Calculated properties

At the r2SCAN level, Re<sub>2</sub>Ti (space group P-3m1) shows a density of 15.65 g/cm3, a cohesive energy of 6.92 eV atom⁻¹ and a DOS at the Fermi level of 0.57 per eV per atom.

At the r2SCAN level, Li3Mg3Al2Si (space group P-62m) shows a density of 1.80 g/cm3, an energy relative to competing phases of 77 meV per atom, a cohesive energy of 2.52 eV atom⁻¹ and a DOS at the Fermi level of 0.23 per eV per atom.

At the PBEsol level, BiLiSb<sub>2</sub> (space group P4/mmm) shows a density of 7.34 g/cm3 and a DOS at the Fermi level of 0.43 per eV per atom.

According to r2SCAN, Sn<sub>3</sub>AuBa (space group I4mm) has a density of 8.02 g/cm3, an energy relative to competing phases of -18 meV per atom, a cohesive energy of 3.61 eV atom⁻¹ and a DOS at the Fermi level of 0.23 per eV per atom.

According to r2SCAN+D4, HfSe2S (space group P21/m) has a density of 6.78 g/cm3 and an energy relative to competing phases of -3 meV per atom.

According to r2SCAN, Ga<sub>2</sub>CaTe<sub>4</sub> (space group I422) has a density of 5.16 g/cm3, an energy relative to competing phases of 47 meV per atom and a cohesive energy of 3.20 eV atom⁻¹.

According to r2SCAN+rVV10, Pd<sub>2</sub>Lu<sub>7</sub>Te<sub>2</sub> (space group Imm2) has a density of 10.21 g/cm3, an energy relative to competing phases of -9 meV per atom, a cohesive energy of 5.07 eV atom⁻¹ and a DOS at the Fermi level of 0.75 per eV per atom.

According to r2SCAN+rVV10, Ge2(OH)Br·H2O (space group Cm) has a density of 3.43 g/cm3, an energy relative to competing phases of 92 meV per atom and a cohesive energy of 3.59 eV atom⁻¹.

According to r2SCAN+rVV10, KLi2LaCl6 (space group P312) has a density of 2.57 g/cm3 and a cohesive energy of 4.02 eV atom⁻¹.

According to PBE, HfPtTl<sub>2</sub>S<sub>4</sub> (space group I4/mcm) has a density of 7.36 g/cm3, an energy relative to competing phases of 101 meV per atom and a cohesive energy of 4.29 eV atom⁻¹.

According to PBEsol, HgNa (space group Pmma) has a density of 7.73 g/cm3 and a DOS at the Fermi level of 0.40 per eV per atom.

At the r2SCAN+rVV10 level, Nb<sub>4</sub>C<sub>2</sub>SCl<sub>2</sub> (space group R3m) shows a density of 5.97 g/cm3, an energy relative to competing phases of 3 meV per atom, a cohesive energy of 6.48 eV atom⁻¹ and a DOS at the Fermi level of 0.43 per eV per atom.

At the r2SCAN level, WTaAlO<sub>7</sub> (space group R3m) shows a density of 4.28 g/cm3 and a cohesive energy of 6.73 eV atom⁻¹.

According to r2SCAN, MgCoH2 (space group P4/mmm) has a density of 4.27 g/cm3, a cohesive energy of 2.91 eV atom⁻¹ and a DOS at the Fermi level of 0.133 per eV per atom.

According to r2SCAN, Ag<sub>6</sub>BaO<sub>8</sub>Cl (space group Fm-3m) has a density of 6.20 g/cm3, an energy relative to competing phases of 74 meV per atom, a cohesive energy of 3.24 eV atom⁻¹ and a DOS at the Fermi level of 0.45 per eV per atom.

At the r2SCAN level, KBF4 (space group F-43m) shows a density of 2.26 g/cm3, an energy relative to competing phases of 59 meV per atom and a cohesive energy of 4.95 eV atom⁻¹. Experiment gives KBF4 (Pnma) a density of 2.5 g/cm³ (printed as relative density).